Computed values

| Compound | Symmetry | Method | Result |
|---|---|---|---|
| Nb3Cr8Al | R3m, No. 160 | r2SCAN meta-GGA | interband ε2 (0.5 eV) 67; interband ε2 (0.75 eV) 51; interband ε2 (1 eV) 42; interband ε2 (1.25 eV) 38; interband ε2 (1.5 eV) 40; interband ε2 (2 eV) 44 |
| Ti2Co2Ag | P4/mbm | r2SCAN meta-GGA | interband ε2 (3 eV) 23; interband ε2 (5 eV) 6.7 |
| SrAuZn | Pnma | r2SCAN meta-GGA | interband ε2 (3 eV) 6.7; interband ε2 (5 eV) 5.6 |
| V5MoRu2 | I4/mmm, No. 139 | r2SCAN meta-GGA | interband ε2 (0.5 eV) 63; interband ε2 (0.75 eV) 81; interband ε2 (1 eV) 53; interband ε2 (1.25 eV) 42; interband ε2 (1.5 eV) 42; interband ε2 (2 eV) 35 |
| Sc12Cu6Sn | Im-3 | r2SCAN meta-GGA | interband ε2 (0.5 eV) 48; interband ε2 (0.75 eV) 56; interband ε2 (1 eV) 39; interband ε2 (1.25 eV) 27; interband ε2 (1.5 eV) 24; interband ε2 (2 eV) 20 |
| ZrNbB4 | P6/mmm, No. 191 | r2SCAN meta-GGA | interband ε2 (0.5 eV) 25; interband ε2 (0.75 eV) 29; interband ε2 (1 eV) 35; interband ε2 (1.25 eV) 23; interband ε2 (1.5 eV) 20; interband ε2 (2 eV) 14 |
| Sr2MgFeO6 | Fm-3m | r²SCAN+U | interband ε2 (3 eV) 5.9; interband ε2 (5 eV) 3.2 |
| TiNbSnN | P-6m2, No. 187 | r2SCAN meta-GGA | interband ε2 (3 eV) 14; interband ε2 (5 eV) 11 |